According to PBEsol, Sb3GaS3Se3 in R3 (remark: doubtful) has a directional harmonic mean hole mass ⟨1/m_h*⟩⁻¹ of 2.140 m0. At the r²SCAN level, Ba3Se2Te in P-3m1 shows a directional harmonic mean hole mass ⟨1/m_h*⟩⁻¹ of 0.580 m0. According to r²SCAN, Zn7Se6Te in Imm2 has a directional harmonic mean hole mass ⟨1/m_h*⟩⁻¹ of 0.339 m0. At the PBEsol level, AlGa2P2As in I-4m2 shows a directional harmonic mean hole mass ⟨1/m_h*⟩⁻¹ of 0.217 m0, a G_Hill of 47.21 GPa, an E_Hill of 118.5 GPa, a C11 of 153.6 GPa and a C12 of 30.36 GPa.